DFT results

crystal & system & method & remark & result \\
\hline
amorphous In-Ga-Zn oxide (In:Ga:Zn = 3:2:1) & O atom (bonded to 4 In at 2.13 to 2.35 Å), defect-free, quenched sample 4 & DFT-r2SCAN & such values missed their lab check; a learned potential made the glass & ¹⁷O quadrupolar coupling constant C_Q -1.68 MHz; quadrupole asymmetry parameter η 0.60 \\
amorphous In-Ga-Zn oxide (In:Ga:Zn = 1:3:2) & O atom (bonded to 3 Ga; 3.63 Å from the defect) at interstitial H (charge -1; as a hydroxyl; nearest metals Ga at 2.4 Å, Zn at 2.5 Å, In at 2.6 Å, Zn at 2.8 Å and Zn at 2.8 Å) & HSE06 on r2SCAN geometries & such values missed their lab check; a learned potential made the glass; metals trap two of the electrons, and in HSE06 such forms are almost never as stable as charge +1 & ¹⁷O quadrupolar coupling constant C_Q 4.75 MHz \\
amorphous In-Zn mixed oxide with a molar In-to-Zn ratio of 5:1 & O atom (bonded to 4 In; 2.91 Å from the defect) at an O vacancy holding two H (charge 0; as two H on metals; the missing O was bonded to 3 In; nearest metals In at 1.8 Å, In at 2.3 Å, In at 2.4 Å, In at 3.1 Å and In at 3.3 Å) & LAK on r2SCAN geometries & such values missed their lab check; a learned potential made the glass & ¹⁷O quadrupolar coupling constant C_Q -2.68 MHz \\
amorphous In-Zn mixed oxide with a molar In-to-Zn ratio of 1:2 & O atom (bonded to 1 In and 3 Zn; 2.59 Å from the defect) at an O vacancy with one H 4.2 Å away (charge -1; as H on metal; the missing O was bonded to 2 In and 2 Zn; the metals nearest to the vacant site are In at 1.6 Å, Zn at 2.0 Å, Zn at 2.5 Å, In at 3.1 Å and Zn at 3.3 Å) & LAK on r2SCAN geometries & such values missed their lab check; a learned potential made the glass; it may ionize in a larger cell; metals trap two of the electrons, and in HSE06 such forms are almost never as stable as charge +1; the sign means little, as η is near 1 & ¹⁷O quadrupolar coupling constant C_Q -2.25 MHz \\
amorphous In-Zn mixed oxide with a molar In-to-Zn ratio of 1:3 & O atom (bonded to 1 In and 3 Zn at 1.89 to 2.11 Å), defect-free, quenched sample 6 & DFT-r2SCAN & such values missed their lab check; a learned potential made the glass; the sign means little, as η is near 1 & ¹⁷O quadrupolar coupling constant C_Q 2.15 MHz; quadrupole asymmetry parameter η 0.93 \\
amorphous In-Ga-Zn oxide (In:Ga:Zn = 4:1:1) & O atom (bonded to 3 In and 1 Zn at 2.02 to 2.47 Å), defect-free, quenched sample 6 & DFT-r2SCAN & such values missed their lab check; a learned potential made the glass & ¹⁷O quadrupolar coupling constant C_Q 2.36 MHz; quadrupole asymmetry parameter η 0.77 \\
amorphous In-Ga-Zn-O (In:Ga:Zn = 3:1:2) & O atom (bonded to 1 In and 2 Ga; 3.65 Å from the defect) at an O vacancy (charge 0; the missing O was bonded to 1 In and 2 Zn; nearest metals Zn at 1.7 Å, Zn at 1.8 Å, In at 1.8 Å, In at 3.2 Å and Ga at 3.5 Å) & HSE06 on r2SCAN geometries & such values missed their lab check; a learned potential made the glass & ¹⁷O quadrupolar coupling constant C_Q 4.80 MHz \\
amorphous In-Ga-Zn oxide (In:Ga:Zn = 2:1:3) & O atom (bonded to 1 In, 1 Ga and 1 Zn; 3.00 Å from the defect) at an O vacancy holding one H (charge -1; as H on metal; the missing O was bonded to 2 In and 2 Zn; nearest metals In at 1.4 Å, In at 2.3 Å, Zn at 2.4 Å, Zn at 3.1 Å and Zn at 3.1 Å) & HSE06 on r2SCAN geometries & such values missed their lab check; a learned potential made the glass; it may ionize in a larger cell; metals trap two of the electrons, and in HSE06 such forms are almost never as stable as charge +1 & ¹⁷O quadrupolar coupling constant C_Q 5.09 MHz \\
amorphous In-Ga mixed oxide with a molar In-to-Ga ratio of 1:5 & O atom (bonded to 3 Ga; 2.74 Å from the defect) at interstitial H (charge -1; as a hydroxyl; nearest metals Ga at 2.5 Å, In at 2.7 Å, Ga at 2.7 Å, Ga at 2.9 Å and Ga at 2.9 Å) & LAK on r2SCAN geometries & such values missed their lab check; a learned potential made the glass; metals trap two of the electrons, and in HSE06 such forms are almost never as stable as charge +1 & ¹⁷O quadrupolar coupling constant C_Q 5.18 MHz \\
amorphous In-Zn mixed oxide with a molar In-to-Zn ratio of 2:1 & O atom (bonded to 2 In and 1 Zn; to 4 In without the defect; 3.01 Å from the defect) at interstitial H (charge -1; as H on metal; nearest metals In at 1.8 Å, In at 1.9 Å, In at 3.0 Å, In at 3.4 Å and Zn at 3.7 Å) & DFT-r2SCAN & such values missed their lab check; a learned potential made the glass; usually not the lowest form at this charge; includes a lasting rearrangement of the glass & ¹⁷O quadrupolar coupling constant C_Q 3.49 MHz; quadrupole asymmetry parameter η 0.53 \\
amorphous In-Ga-Zn oxide (In:Ga:Zn = 2:3:1) & O atom (bonded to 1 In, 1 Ga and 1 Zn; 2.93 Å from the defect) at interstitial H (charge -1; as a hydroxyl; nearest metals Ga at 2.3 Å, Ga at 2.4 Å, In at 2.7 Å, In at 2.8 Å and In at 3.0 Å) & DFT-r2SCAN & such values missed their lab check; a learned potential made the glass; metals trap two of the electrons, and in HSE06 such forms are almost never as stable as charge +1; includes a lasting rearrangement of the glass & ¹⁷O quadrupolar coupling constant C_Q 4.96 MHz; quadrupole asymmetry parameter η 0.27 \\
Ga2O3 in the amorphous phase & O atom (bonded to 3 Ga; 2.77 Å from the defect) at an O vacancy (charge +2; the missing O was bonded to 3 Ga; nearest metals Ga at 2.0 Å, Ga at 2.2 Å, Ga at 2.6 Å, Ga at 3.1 Å and Ga at 3.4 Å) & DFT-r2SCAN & such values missed their lab check; a learned potential made the glass & ¹⁷O quadrupolar coupling constant C_Q 6.65 MHz; quadrupole asymmetry parameter η 0.27 \\
amorphous In-Ga mixed oxide with a molar In-to-Ga ratio of 1:2 & O atom (bonded to 3 Ga; 2.78 Å from the defect) at an O vacancy (charge +2; the missing O was bonded to 3 Ga; nearest metals Ga at 2.0 Å, Ga at 2.1 Å, Ga at 2.2 Å, In at 3.2 Å and Ga at 3.7 Å) & HSE06 on r2SCAN geometries & such values missed their lab check; a learned potential made the glass; includes a lasting rearrangement of the glass & ¹⁷O quadrupolar coupling constant C_Q 6.90 MHz \\
amorphous In-Ga mixed oxide with a molar In-to-Ga ratio of 1:1 & O atom (neighbours Ga at 1.83 Å (which has 4 O), Ga at 1.88 Å (4 O), In at 2.18 Å (6 O); 2.45 Å from the defect) at interstitial H (charge -1; as H on metal; nearest metals Ga at 1.5 Å, Ga at 2.6 Å, Ga at 2.9 Å, In at 2.9 Å and Ga at 3.0 Å) & LAK on r2SCAN geometries & such values missed their lab check; a learned potential made the glass; usually not the lowest form at this charge; includes a lasting rearrangement of the glass & ¹⁷O quadrupolar coupling constant C_Q 4.07 MHz; quadrupole asymmetry parameter η 0.60 \\
amorphous Ga-Zn oxide (Ga:Zn = 2:1) & O atom (bonded to 2 Ga and 1 Zn at 1.81 to 2.01 Å), defect-free, quenched sample 3 & HSE06 on r2SCAN geometries & such values missed their lab check; a learned potential made the glass & ¹⁷O quadrupolar coupling constant C_Q 5.73 MHz \\
amorphous In-Ga-Zn-O (In:Ga:Zn = 1:2:1) & O atom (bonded to 2 In and 1 Ga; 3.03 Å from the defect) at interstitial H (charge -1; as H on metal; nearest metals Ga at 1.6 Å, In at 2.1 Å, Zn at 2.9 Å, Zn at 3.4 Å and Zn at 3.4 Å) & LAK on r2SCAN geometries & such values missed their lab check; a learned potential made the glass; usually not the lowest form at this charge; includes a lasting rearrangement of the glass & ¹⁷O quadrupolar coupling constant C_Q 5.79 MHz \\
amorphous In-Ga mixed oxide with a molar In-to-Ga ratio of 3:1 & O atom (bonded to 2 In and 2 Ga; 3.40 Å from the defect) at interstitial H (charge -1; as a hydroxyl; nearest metals Ga at 2.7 Å, Ga at 2.7 Å, In at 2.8 Å, In at 2.8 Å and Ga at 3.2 Å) & HSE06 on r2SCAN geometries & such values missed their lab check; a learned potential made the glass; metals trap two of the electrons, and in HSE06 such forms are almost never as stable as charge +1; includes a lasting rearrangement of the glass & ¹⁷O quadrupolar coupling constant C_Q -3.04 MHz \\
amorphous In-Ga mixed oxide with a molar In-to-Ga ratio of 2:1 & O atom (bonded to 3 In at 2.09 to 2.15 Å), defect-free, quenched sample 6 & DFT-r2SCAN & such values missed their lab check; a learned potential made the glass & ¹⁷O quadrupolar coupling constant C_Q 4.43 MHz; quadrupole asymmetry parameter η 0.54 \\
amorphous Ga-Zn oxide (Ga:Zn = 1:1) & O atom (bonded to 2 Ga and 1 Zn; 3.02 Å from the defect) at interstitial H (charge -1; as a hydroxyl; nearest metals Zn at 2.4 Å, Ga at 2.5 Å, Ga at 2.6 Å, Zn at 2.6 Å and Ga at 2.9 Å) & HSE06 on r2SCAN geometries & such values missed their lab check; a learned potential made the glass; metals trap two of the electrons & ¹⁷O quadrupolar coupling constant C_Q 4.65 MHz \\
amorphous In-Zn mixed oxide with a molar In-to-Zn ratio of 1:1 & O atom (bonded to 2 In and 2 Zn; 3.09 Å from the defect) at an O vacancy holding one H (charge -1; as H on metal; the missing O was bonded to 1 In and 2 Zn; nearest metals Zn at 1.7 Å, Zn at 1.9 Å, In at 2.1 Å, Zn at 3.3 Å and Zn at 3.5 Å) & DFT-r2SCAN & such values missed their lab check; a learned potential made the glass; it may ionize in a larger cell; metals trap two of the electrons, and in HSE06 such forms are almost never as stable as charge +1 & ¹⁷O quadrupolar coupling constant C_Q -0.88 MHz; quadrupole asymmetry parameter η 0.38 \\
amorphous In-Ga-Zn-O (In:Ga:Zn = 1:1:2) & O atom (bonded to 1 In, 1 Ga and 1 Zn; 3.52 Å from the defect) at an O vacancy (charge +2; the missing O was bonded to 4 Zn; nearest metals Zn at 2.2 Å, Zn at 2.5 Å, Zn at 2.6 Å, Ga at 3.3 Å and Ga at 3.6 Å) & DFT-r2SCAN & such values missed their lab check; a learned potential made the glass & ¹⁷O quadrupolar coupling constant C_Q 4.14 MHz; quadrupole asymmetry parameter η 0.75 \\
amorphous In-Ga-Zn-O (In:Ga:Zn = 5:1:6) & O atom (bonded to 1 In, 1 Ga and 2 Zn; 2.90 Å from the defect) at interstitial H (charge -1; as H on metal; nearest metals In at 1.8 Å, Ga at 2.2 Å, Zn at 2.6 Å, Zn at 2.7 Å and Ga at 2.9 Å) & DFT-r2SCAN & such values missed their lab check; a learned potential made the glass; usually not the lowest form at this charge & ¹⁷O quadrupolar coupling constant C_Q -1.82 MHz; quadrupole asymmetry parameter η 0.77 \\
amorphous Ga-Zn mixed oxide with a molar Ga-to-Zn ratio of 1:2 & O atom (bonded to 3 Ga; to 2 Ga and 1 Zn without the defect; 2.44 Å from the defect) at an O vacancy (charge +2; the missing O was bonded to 1 Ga and 2 Zn; nearest metals Zn at 1.9 Å, Ga at 2.2 Å, Zn at 2.6 Å, Ga at 3.2 Å and Ga at 3.9 Å) & DFT-r2SCAN & such values missed their lab check; a learned potential made the glass; includes a lasting rearrangement of the glass & ¹⁷O quadrupolar coupling constant C_Q 5.32 MHz; quadrupole asymmetry parameter η 0.32 \\
amorphous Ga-Zn oxide (Ga:Zn = 1:5) & O atom (bonded to 1 Ga and 2 Zn; 3.04 Å from the defect) at an O vacancy (charge +2; the missing O was bonded to 1 Ga and 3 Zn; nearest metals Zn at 2.3 Å, Zn at 2.4 Å, Zn at 2.5 Å, Ga at 3.1 Å and Zn at 3.4 Å) & DFT-r2SCAN & such values missed their lab check; a learned potential made the glass; includes a lasting rearrangement of the glass & ¹⁷O quadrupolar coupling constant C_Q -4.89 MHz; quadrupole asymmetry parameter η 0.89 \\
amorphous Ga-Zn mixed oxide with a molar Ga-to-Zn ratio of 5:1 & O atom (bonded to 2 Ga and 1 Zn; 2.94 Å from the defect) at an O vacancy (charge +2; the missing O was bonded to 2 Ga and 1 Zn; nearest metals Ga at 2.1 Å, Ga at 2.5 Å, Zn at 2.6 Å, Ga at 2.9 Å and Ga at 3.3 Å) & LAK on r2SCAN geometries & such values missed their lab check; a learned potential made the glass; includes a lasting rearrangement of the glass & ¹⁷O quadrupolar coupling constant C_Q 5.75 MHz \\
amorphous In-Ga-Zn oxide (In:Ga:Zn = 1:3:6) & O atom (bonded to 2 Ga and 1 Zn; 2.89 Å from the defect) at an O vacancy holding two H (charge 0; as two H on metals; the missing O was bonded to 2 Ga and 1 Zn; nearest metals Ga at 1.8 Å, Ga at 1.9 Å, Zn at 2.5 Å, Ga at 2.6 Å and Zn at 3.2 Å) & LAK on r2SCAN geometries & such values missed their lab check; a learned potential made the glass & ¹⁷O quadrupolar coupling constant C_Q 4.85 MHz \\
amorphous In-Ga-Zn oxide (In:Ga:Zn = 2:1:1) & O atom (bonded to 1 In, 1 Ga and 2 Zn; 3.59 Å from the defect) at an O vacancy (charge 0; the missing O was bonded to 1 In and 2 Ga; nearest metals Ga at 1.1 Å, Ga at 1.7 Å, In at 2.6 Å, In at 3.0 Å and Zn at 3.3 Å) & DFT-r2SCAN & such values missed their lab check; a learned potential made the glass & ¹⁷O quadrupolar coupling constant C_Q 3.76 MHz; quadrupole asymmetry parameter η 0.64 \\
amorphous InGaZnO4 generated with a cooling rate of 3 K/ps & O atom (bonded to 3 Ga; 2.52 Å from the defect) at an O vacancy with one H 4.4 Å away (charge +1; as H on metal; the missing O was bonded to 2 Ga and 1 Zn; the metals nearest to the vacant site are Ga at 1.8 Å, Ga at 2.0 Å, Zn at 2.7 Å, Zn at 2.9 Å and Zn at 3.2 Å) & DFT-r2SCAN & such values missed their lab check; a learned potential made the glass & ¹⁷O quadrupolar coupling constant C_Q 4.94 MHz; quadrupole asymmetry parameter η 0.47 \\
amorphous In-Ga-Zn-O (In:Ga:Zn = 2:1:2) & O atom (bonded to 2 In and 1 Zn at 1.97 to 2.09 Å), defect-free, quenched sample 6 & DFT-r2SCAN & such values missed their lab check; a learned potential made the glass & ¹⁷O quadrupolar coupling constant C_Q 4.30 MHz; quadrupole asymmetry parameter η 0.71 \\
amorphous In-Ga-Zn-O (In:Ga:Zn = 4:2:3) & O atom (bonded to 1 In and 2 Zn; to 2 In and 2 Zn without the defect; 2.71 Å from the defect) at an O vacancy with one H 3.5 Å away (charge -1; as H on metal; the missing O was bonded to 3 In and 1 Zn; the metals nearest to the vacant site are In at 1.9 Å, In at 2.2 Å, In at 2.2 Å, In at 2.4 Å and Zn at 2.9 Å) & LAK on r2SCAN geometries & such values missed their lab check; a learned potential made the glass; it may ionize in a larger cell; metals trap two of the electrons, and in HSE06 such forms are almost never as stable as charge +1 & ¹⁷O quadrupolar coupling constant C_Q 3.59 MHz \\
amorphous In-Ga-Zn-O (In:Ga:Zn = 1:4:1) & O atom (bonded to 2 Ga and 2 Zn; 2.75 Å from the defect) at an O vacancy holding one H (charge -1; as H on metal; the missing O was bonded to 1 In, 2 Ga and 1 Zn; nearest metals Zn at 2.1 Å, In at 2.2 Å, Ga at 2.2 Å, Ga at 2.8 Å and Zn at 3.1 Å) & LAK on r2SCAN geometries & such values missed their lab check; a learned potential made the glass; it may ionize in a larger cell; metals trap two of the electrons, and in HSE06 such forms are almost never as stable as charge +1 & ¹⁷O quadrupolar coupling constant C_Q 3.79 MHz \\
amorphous In-Ga-Zn-O (In:Ga:Zn = 3:1:1) & O atom (bonded to 4 In; to 3 In without the defect; 2.61 Å from the defect) at interstitial H (charge -1; as H on metal; nearest metals Ga at 1.8 Å, In at 1.9 Å, Zn at 3.0 Å, In at 3.4 Å and In at 3.4 Å) & HSE06 on r2SCAN geometries & such values missed their lab check; a learned potential made the glass; usually not the lowest form at this charge; the sign means little, as η is near 1 & ¹⁷O quadrupolar coupling constant C_Q -3.17 MHz \\